Calculated properties

- B1 indium monophosphide, O$_{P}$ defect, substituted fraction x = 1/16: DFT (PBEsol) (remark: doubtful) density of electronic states g(E) within roughly 0.4 eV on either side of the Fermi level 0.411 states/eV per atom
- C14 HfOs$_{2}$, Ti$_{Hf}$ defect, substituted fraction x = 1/12: r2SCAN meta-GGA density of electronic states g(E) within roughly 0.4 eV on either side of the Fermi level 0.838 states/eV per atom
- Fe$_{7}$Co (Im-3m): DFT (PBE) density of electronic states g(E) within roughly 0.4 eV on either side of the Fermi level 0.743 states/eV per atom, spin polarisation in the vicinity of the Fermi level 7.76 %, highest spin magnetic moment among all atomic sites 2.522 Bohr magnetons
- 1T-titanium disulphide (P-3m1), Ti$_{i}^{×}$ defect, simulation box of 27 atoms: optB88-vdW density of electronic states g(E) within roughly 0.4 eV on either side of the Fermi level 0.453 states/eV per atom
- Si$_{2}$CGe (P-4m2), Sb$_{Ge}$ defect, substituted fraction x = 1/8: DFT (PBEsol) density of electronic states g(E) within roughly 0.4 eV on either side of the Fermi level 0.167 states/eV per atom
- Li$_{2}$Y (Fd-3m): r2SCAN meta-GGA (remark: doubtful: the average over energy may be far from the value at the Fermi level itself, and can even change the other way) density of electronic states g(E) within roughly 0.4 eV on either side of the Fermi level 0.844 states/eV per atom
- TaWS$_{3}$Te (P3m1): DFT (PBE) (remark: doubtful) density of electronic states g(E) within roughly 0.4 eV on either side of the Fermi level 0.384 states/eV per atom
- Hf$_{4}$CN$_{3}$ (Cmmm): rev-vdW-DF2 (remark: doubtful) density of electronic states g(E) within roughly 0.4 eV on either side of the Fermi level 0.242 states/eV per atom
- ordered Zr$_{0.5}$Ti$_{0.5}$N (R-3m), Zr$_{Ti}^{×}$ defect, simulation box of 28 atoms: DFT (PBE) density of electronic states g(E) within roughly 0.4 eV on either side of the Fermi level 0.397 states/eV per atom
- AgCu$_{2}$Sn (P2$_{1}$/m), Fe$_{Cu}$ defect (next to 2 Ag, 6 Cu and 4 Sn), with 12.5% iron: r2SCAN+rVV10 density of electronic states g(E) within roughly 0.4 eV on either side of the Fermi level 0.286 states/eV per atom, spin polarisation in the vicinity of the Fermi level -17.10 %, net magnetic moment of the simulation cell (spin only) 2.99 Bohr magnetons, highest spin magnetic moment among all atomic sites 2.815 Bohr magnetons
- TiWO$_{4}$ (Pc): DFT (PBE) density of electronic states g(E) within roughly 0.4 eV on either side of the Fermi level 0.461 states/eV per atom
- ZrNb$_{2}$TaSi$_{8}$ (C222): r2SCAN+rVV10 density of electronic states g(E) within roughly 0.4 eV on either side of the Fermi level 0.277 states/eV per atom